Calculated properties

Formula & Case & Theory & In-N distance (bond to the leaving group) [Å] & Magnitude of the imaginary frequency [cm-1] & In-F distance (forming bond) [Å] & Angle between the forming bond and the bond to the leaving group [degrees] \\
\hline
the first transition state in the aqueous cleavage of the In-N bond of In(OH)F(H2O)-NHIn(OH)2(H2O) (a cluster model of InN) by HF2⁻ & 3 further explicit waters, etchant at 1 mol/L, a path on which the metal first binds the new group; at this point: In-F forms and In-O breaks & B3LYP-D4/C-PCM & 2.179 & 99 & 2.554 & 81 \\